Simulation summary

Within r2SCAN meta-GGA, a (112̄0) slab of ferroelectric lithium tantalate [R3c] (remark: perhaps lowered by a distortion) is found to have a surface energy γ of 1.44 J/m2. A (001) slab of paracostibite cobalt antimony sulfide (treated as non-magnetic) was studied in r2SCAN meta-GGA, where its surface energy γ equals 0.79 J/m2. A (112) slab of Mn-Ni-Al compound MnNi₆Al [P4/mmm] was studied in r2SCAN meta-GGA, where its surface energy γ equals 2.14 J/m2. Within r2SCAN meta-GGA, a (150) slab of Zr₂Ru₅Si₃ (zirconium ruthenium silicide) [Cmc2₁] is found to have a surface energy γ of 2.40 J/m2.